Simulation summary

Crystal & Symmetry & Case & measured & Functional & Remark & Result \\
\hline
FeCo$_5$Al$_4$ & P4/mmm & - & - & r²SCAN + spin-orbit coupling & - & magneto-crystalline anisotropy energy density K$_{MCA}$ -0.16 MJ/m³; magnetocrystalline energy -0.038 meV per magnetic atom \\
In$_{12}$Ga$_3$Sn & Pmmm & - & - & DFT (r2SCAN) & - & energy above the convex hull 75 meV per atom \\
MgFeAl$_9$ & P6$_3$/mmc & - & - & DFT (r2SCAN) & The state that began with all its spins parallel has lost its moments, and lies 6.2 meV per spin above this order in r2SCAN, which is far less than parallel spins do in the model. So its spins don't follow the model, and none of these values can be relied on & Néel temperature T$_N$ 194 K; molecular-field ordering temperature 216 K; Curie–Weiss temperature -69 K; bandwidth of the spin-wave dispersion 263 meV; maximum magnon propagation speed 150 km/s \\
film of MgSiAs$_2$ (001) [I-42d] on CdSnP$_2$ (100) [I-42d] & - & - & - & r²SCAN+rVV10 & not checked against measurements & valence band offset E$_v$(film) − E$_v$(substrate) -0.01 eV \\
PuSb & P4/mmm & - & PuSb (Fm-3m): formation enthalpy = -150 kJ/mol (298 K) & r²SCAN+rVV10 & - & formation enthalpy -0.92 eV per atom \\
Mg2Ir & I4/mcm & 193Ir Mössbauer spectrum & - & DFT (r2SCAN) & - & quadrupolar splitting for Ir -7.20 mm/s; electric field gradient (EFG) V$_{zz}$ at iridium nuclei -46.7 ×10²¹ V/m²; η of the EFG at Ir 0.00 \\
AuNb$_4$Te$_8$ & R-3m & - & - & r²SCAN+rVV10 & - & electric field gradient (EFG) V$_{zz}$ at gold nuclei -1.60 ×10²¹ V/m²; η of the EFG at Au 0.00; size of the Au NMR quadrupolar coupling C$_Q$ 21.2 MHz; position of the highest-frequency peak in the gold NQR spectrum 10.6 MHz \\
Ti$_3$FeC & Cmcm & - & - & r²SCAN + spin-orbit coupling & - & magneto-crystalline anisotropy energy density K$_{MCA}$ 0.10 MJ/m³; magnetocrystalline energy 0.042 meV per magnetic atom \\
RhPt$_4$Cu$_7$ & P-3m1 & - & - & DFT (r2SCAN) & - & Curie temp. 154 K; molecular-field ordering temperature 217 K; Curie–Weiss temperature 217 K \\
Nb$_4$AuSnB$_2$ & P-6m2 & - & - & DFT (r2SCAN) & - & size of the B NMR quadrupolar coupling C$_Q$ 0.077 MHz; position of the highest-frequency peak in the boron NQR spectrum 0.039 MHz \\
Mg2InN & R-3m & - & - & DFT (r2SCAN) & - & luminous transmittance T$_{lum}$ for a 10 nm thin film 39 % \\
Sr$_2$RhAuAl$_4$ & Amm2 & - & - & DFT (r2SCAN) & - & electric field gradient (EFG) V$_{zz}$ at gold nuclei 19.4 ×10²¹ V/m²; η of the EFG at Au 0.50; size of the Au NMR quadrupolar coupling C$_Q$ 257 MHz; position of the highest-frequency peak in the gold NQR spectrum 134 MHz \\